Simulation summary

| Formula | Space group | Case | Functional | γ_surf [J/m^2] |
|---|---|---|---|---|
| rhombohedral Hf6InN | R-3, No. 148 | (3-2-12) slab, terminated by Hf6InN over Hf6InN | DFT (r2SCAN) | 1.8 |
| C2H10CdCl4N2 | P21/c | (001) surface, ending in HCl over H | r2SCAN+rVV10 | 0.3 |
| orthorhombic LaSi | Cmcm, No. 63 | (021) slab, terminated by La over Si | DFT (r2SCAN) | 0.8 |
| cubic BHf3In | Pm-3m, No. 221 | (110) slab, terminated by half a layer of Hf over HfInB | DFT (r2SCAN) | 2.3 |
| cubic Co2NbSn | Fm-3m, No. 225 | (100) slab, terminated by half a layer of Co over NbSn | DFT (r2SCAN) | 2.1 |
| orthorhombic YF3 | Pnma | (010) surface, ending in F over YF | DFT (r2SCAN) | 0.7 |
| CaW2O6 | Pmn21 | (010) surface, ending in 2 O over Ca | DFT (r2SCAN) | 1.4 |
| tetragonal GaMoO4 | I4_1md, No. 109 | (100) slab, terminated by O over GaMoO2 | r2SCAN+U | 0.8 |
| Cu3Au-type InNi3 | - | (110) slab, terminated by half a layer of Ni over NiIn | DFT (r2SCAN) | 1.7 |
| orthorhombic GeO8Y4 | Pnma, No. 62 | (110) slab, terminated by YO over O | DFT (r2SCAN) | 1.5 |
| GdB3O6 | C2/c | (010) surface, ending in 2 B over 2 O | DFT (r2SCAN) | 0.7 |
| tetragonal Si2WZr2 | P4/mbm, No. 127 | (100) slab, terminated by Zr over Si | DFT (r2SCAN) | 2.6 |
| triclinic CuO16S2Sb6 | P-1, No. 2 | (001) slab, terminated by O over O and S | r2SCAN+rVV10 | 0.3 |
| AgAsS | Pnma | (100) surface, ending in Ag over S | DFT (r2SCAN) | 0.3 |
| Hf3AlN | Cmcm | (010) surface, ending in half a plane of Al over 2 Hf | DFT (r2SCAN) | 2.3 |
| monoclinic CrPSSe3 | C2/m, No. 12 | (11-1) slab, terminated by Se over Se, P and Cr | r2SCAN+rVV10 | 0.4 |
| monoclinic P4S12V3 | C2, No. 5 | (101) slab, terminated by 2 P over 2 S | r2SCAN+rVV10 | 0.6 |
| La4Co2Sn5 | C2/m | (20-1) surface, ending in half a plane of Sn over La | DFT (r2SCAN) | 0.8 |
| tetragonal Ba3O6Y2 | I4/mmm, No. 139 | (101) slab, terminated by O over Y | DFT (r2SCAN) | 0.7 |
| Lu2O2(O2) | C2/m | (001) surface, ending in O over Lu | DFT (r2SCAN) | 1.2 |
| orthorhombic GeY2Zn3 | Fmmm, No. 69 | (111) slab, terminated by ZnGe over 2 Y | DFT (r2SCAN) | 1.1 |
| orthorhombic LaMg4Pd | Pmma, No. 51 | (100) slab, terminated by half a layer of Mg over Mg and LaMgPd | DFT (r2SCAN) | 1.0 |
| tetragonal HgS2Zn | P-4m2, No. 115 | (001) slab, terminated by half a layer of Hg over S | DFT (r2SCAN) | 0.3 |
| tetragonal RhSn2 | I4/mcm, No. 140 | (100) slab, terminated by Sn over Rh | DFT (r2SCAN) | 0.9 |
| TiTaO4 | Cmmm | (100) surface, ending in O over TiTaO2 | DFT (r2SCAN) | 1.1 |
| tetragonal Al2CaGa2 | I4/mmm, No. 139 | (112) slab, terminated by Ga over CaAl2 | DFT (r2SCAN) | 0.7 |
| hexagonal O3ScY | P6_3cm, No. 185 | (11-20) slab, terminated by Sc3O6 over Y6O6 | DFT (r2SCAN) | 1.1 |
| orthorhombic Y2TiO5 | Pnma | (210) surface, ending in 4 O over O | DFT (r2SCAN) | 0.9 |
| PdBe5 | F-43m | (110) surface, ending in half a plane of Be over PdBe3 | DFT (r2SCAN) | 2.5 |
| orthorhombic CuGa4RhSc2 | Amm2, No. 38 | (100) slab, terminated by half a layer of ScCu over Ga | DFT (r2SCAN) | 1.7 |
| elpasolite AgBiBr6Cs2 | - | (110) slab, terminated by half a layer of Br over Cs2AgBiBr2 | r2SCAN+rVV10 | 0.3 |
| monoclinic Ag2HgSe2SiTe2 | C2, No. 5 | (100) slab, terminated by Ag over Te | r2SCAN+rVV10 | 0.3 |